DFT-r2SCAN predicts that Cs3AuI2 (I4/mmm) has a hole eff. mass (directional harmonic avg.) of 1.392 m0.
DFT-PBEsol gives MgCdZn3SSe4 (Cm) a hole eff. mass (directional harmonic avg.) of 0.304 m0, a G_Hill of 22.59 GPa, a Hill Young's modulus E_H of 60.24 GPa, a highest zone-center phonon frequency of the computed cell of 316.6 cm^-1, an excess enthalpy over a mechanical mixture of Cm Mg2Zn3SSe4 and Cm Cd2Zn3SSe4 of 5.721 meV/atom and a Poisson's ratio ν_H in the Hill approximation of 0.333.
PBEsol+D3(BJ) gives Ag3InGa2O6 (C2/m) (remark: doubtful) a hole eff. mass (directional harmonic avg.) of 0.717 m0.
DFT-r2SCAN predicts that Ca4PBr5 (C2/m) has a hole eff. mass (directional harmonic avg.) of 0.905 m0, a G_Hill of 14.58 GPa, a Hill Young's modulus E_H of 36.16 GPa, a Poisson's ratio ν_H in the Hill approximation of 0.240 and a longitudinal sound speed in the polycrystalline material of 3.653 km/s.
DFT (LDA) predicts that InTlAl3Sb5 (Imm2) has a hole eff. mass (directional harmonic avg.) of 0.072 m0.
WC gives MgCdZn2S4 (I-42m) a hole eff. mass (directional harmonic avg.) of 0.425 m0.
DFT (LDA) predicts that ordered Ga0.4Al0.6N (R3m) has a hole eff. mass (directional harmonic avg.) of 0.610 m0.
vdW-DF-C09 gives MgHg2Zn2Se5 (I-4m2) a hole eff. mass (directional harmonic avg.) of 0.139 m0.